Crystal	System	Method	Remark	Result
β-Si₃N₄(0001) surface with 6.0 NH₂/nm² and 6.0 NH/nm²	reaction N-H* + SiMe3(NHSiMe3) → N-SiMe2(NHSiMe3)* + CH4 (first ligand exchange), simulation box cross-sectional area: 1.50 nm2	rev-vdW-DF2//r²SCAN+rVV10	r2SCAN+rVV10 missed its lab check on barriers	E_act (adsorbed reactants → TS) 2.31 eV; energy of the transition state with respect to the infinitely separated reactants 1.76 eV; reverse barrier height measured from the adsorbed product state 3.15 eV; overall barrier height including desorption, max(E_j − E_i) over all states i and later states j 2.31 eV
amorphous SiO2 with 4.1 F per nm²	etch step (*O)SiF3 + FNO(g) → *ONO + SiF4(g) (FNO breaking the last Si-O back bond; once the site has reacted with 1 HF), at the Si that starts bonded to F at 1.56, F at 1.57, F at 1.57 and O at 1.61 Å, whose 1.61 Å bond breaks, 1.45 nm² cell	rev-vdW-DF2//r²SCAN+rVV10	r2SCAN+rVV10 missed its lab check on barriers; a lower path may exist; one patch of a glass that a learned potential made; one site of one small amorphous model; the surface is metastable, as it has a lower form	E_act (adsorbed reactants → TS) 0.44 eV; E_TS (relative to separated reactants) 0.28 eV; activation energy of the reverse reaction starting from the adsorbed products 0.57 eV
Al(111) with 0.9×10¹⁴ cm⁻² I adsorbed on the terrace	etch step *AlI2 + *I → AlI3(g) (the Al is an adatom, and takes I from the terrace), periodic surface cell, 1.10 nm² in area	RPBE//r²SCAN+rVV10	not checked against measurements; a higher saddle may lie on the way	forward activation energy 0.06 eV; activation energy of the reverse reaction, measured from the adsorbed products 0.21 eV; highest overall barrier between any state and a later state, with the desorption step counted 0.66 eV
clean AlN(101̄0)	reaction SiMe3(NMe2) → SiMe3* + NMe2* (dissociative adsorption), slab model with a 0.93 nm² lateral cell	r²SCAN+rVV10	this method missed its lab check on barriers	barrier height referenced to the adsorbed state 0.33 eV; TS energy vs. separated reactants -1.58 eV; barrier for the reverse reaction 1.07 eV
Si-monolayer-covered Ge(001)-(2×1), H-terminated except at the reaction site	reaction Cl* + H* → HCl(g) (recombinative desorption) at neighbouring atoms of two dimers in one row (Si-Cl and Si-H), slab model with a 2.56 nm² lateral cell	r²SCAN+rVV10	this method missed its lab check on barriers; a state with two lone dangling bonds may have a lower, spin-polarized form; the saddle may be that of another motion	activation energy barrier (E_a) 2.97 eV; reverse reaction barrier relative to the adsorbed product state 0.01 eV; energetic span δE, max(E_j − E_i) with state j after state i, desorption included 3.14 eV
Si(100)-(2×1), with one H on each dimer atom	reaction Si-H* + PH3 → Si-PH2* + H2, 1.18 nm² cell	rev-vdW-DF2//r²SCAN+rVV10	r2SCAN+rVV10 missed its lab check on barriers	surface reaction barrier starting from the adsorbed state 2.05 eV; apparent activation energy relative to the separated reactants 1.84 eV
W(110) (clean surface)	reaction Mo(C6H6)2 → Mo(C6H6)* + C6H6*, 1.13 nm² of surface per supercell	r²SCAN+rVV10	this method missed its lab check on barriers; a higher saddle may lie on the way; crowded by its periodic images; the adsorbed molecule has a nearly broken bond	surface reaction barrier starting from the adsorbed state 1.54 eV
amorphous HfAl2O5	reaction Al-O + NH3 → Al-NH2 + H-O of one molecule with one Al-O bond, at one 1.79 Å bond picked as typical, with the attacked Al bonded to 4 O, and the leaving O to 1 Al and 2 Hf at angles of 120° and 128° to the bond	rev-vdW-DF2 on r²SCAN+rVV10 geometries	barely checked against measurements; a learned potential made the glass; other bonds change too; probably about 0.2 eV too low, to judge by coupled cluster on molecules; the search is unsure in glasses with a metal; includes the molecule's move from another atom, where it may react more easily; the attacked bond doesn't fully break; a higher saddle may lie on the way	activation energy relative to the molecule's lowest-energy state next to the bond 2.59 eV